First-principles data

[transition-state theory on r²SCAN+rVV10 (no better than guessing on published processes)] bare Ru(0001) versus methylated amorphous SiO2 (a model of SiOCH), with 2.8 Si-CH3 and 1.4 OH per nm², initial uptake of (2,4-dimethylpentadienyl)(ethylcyclopentadienyl)ruthenium after the inhibitor trimethoxy(propyl)silane (100 Pa; a full layer wherever it stays), precursor at 10 Pa (remark: this method missed its lab check on sticking probabilities; first steps on ideal surfaces, not a film's selectivity; one patch of a glass that a learned potential made; the limits are for a further step that takes 1 s or no time; the slab may have a lower form; this approach missed its lab check on selectivity; uptake on Ru(0001) may be too high; uptake on SiOCH may be too low): lower limit of log10 of the uptake-rate ratio Ru(0001)/SiOCH at 150 °C = -5.9, upper bound of log_10(r_Ru(0001)/r_SiOCH), r = uptake rate, at 150 °C = -4.4